{"compound": "Co", "space_group": "P6₃/mmc, No. 194", "system": "free-standing (0001) slab, 1.19 nm thick,, thickness: 6 atomic layers, adsorbate: Cl (ordered, top side only), coverage: 9.6 atoms/nm²", "method": "DFT-PBEsol", "Cl height above the topmost atom of the film [Å]": 1.85, "shortest Cl–Co adsorbate–substrate distance [Å]": 2.28}